Simulation summary

| formula | symmetry | case | functional | volume [A^3/atom] |
|---|---|---|---|---|
| W4VSi10 | I4/mmm, no. 139 | - | PBE | 14 |
| VNbTi2O8 | Cmm2, no. 35 | at p = 12 GPa | PBEsol | 10 |